Computed values

BaO2 (P21/c)
functional: r²SCAN shifted to the HSE06 gap
589 nm index of refraction with vibration direction approximately normal to (100): 1.79
refractive index for 589 nm light polarised parallel to the b-axis: 1.80
RI at 589 nm (3° from the c axis): 1.92
experiment: BaO2 (I4/mmm): refractive index 1.775 (at 589 nm, middle principal value)

rubidium strontium lanthanum bromide RbSr₂LaBr₈ (P2/m, monoclinic)
functional: r²SCAN+rVV10
energy separation ΔE to the next valence band: 0.18 eV

intermetallic MgTiPt (P3̄m1, trigonal)
functional: r²SCAN
volume per atom: 17 A^3/atom

rubidium silver selenide RbAgSe (P6̄m2, hexagonal)
functional: r²SCAN+rVV10
energy separation ΔE to the next valence band: 0.00 eV

C₉H₁₄ClNO₆ (C2/c, monoclinic)
functional: r²SCAN+rVV10
ΔEf: -0.6 eV atom⁻¹

Sr2EuTl3 (P4/mmm)
functional: r²SCAN
Eu–Tl nearest-neighbor distance: 3.43 Å
Sr–Tl nearest-neighbor distance: 3.52 Å

SrLaCuTeSe₂ (Cmcm, orthorhombic)
functional: r²SCAN+rVV10 shifted to the HSE06 gap
zero-frequency electronic refractive index: 2.59
optical dielectric constant: 6.70
n(589 nm): 2.86
birefringence Δn at long wavelengths: 0.106
birefringence Δn at 589 nm: 0.118
direct-transition absorption onset at α = 1 × 10⁴ cm⁻¹: 2.38 eV

calcium lanthanum telluride CaLa₅Te₈ (I4̄, tetragonal)
functional: r²SCAN+rVV10
EFG Vzz (Ca): 1.70 ×10²¹ V/m²
Ca-site field-gradient asymmetry parameter: 0.00
unsigned quadrupole coupling constant (QCC) of Ca: 1.68 MHz
maximum calcium nuclear quadrupole resonance (NQR) frequency: 0.360 MHz

MgPTe3 (R-3)
functional: r²SCAN+rVV10
conduction-band density-of-states effective mass: 2.7 mₑ
effective density of states in the conduction band at room temperature: 1.1e+20 per cm³
energy separation between the two lowest conduction bands: 0.17 eV
hole eff. mass: 0.84 mₑ
hole density-of-states effective mass: 3.9 mₑ
300 K effective density of valence-band states NV: 2e+20 per cm³

silver rhodium fluoride Ag₄RhF₇ (F4̄3m, cubic)
functional: r²SCAN
mean Bader atomic volume of silver: 20.6 Å³
mean Bader atomic volume of rhodium: 12.2 Å³
mean Bader atomic volume of fluorine: 14.4 Å³

intermetallic La₂Pd₂Zn₃ (C2/m, monoclinic)
functional: r²SCAN
(ρλ)_max (worst transport axis): 31.5 ×10⁻¹⁶ Ω m²

intermetallic SrMgAuZn₂ (Imm2, orthorhombic)
functional: r²SCAN
PDOS(EF) of strontium 4d orbitals per eV per atom of Sr: 0.89
PDOS(EF) of gold 5d orbitals per eV per atom of Au: 0.055
PDOS(EF) of zinc 3d orbitals per eV per atom of Zn: 0.006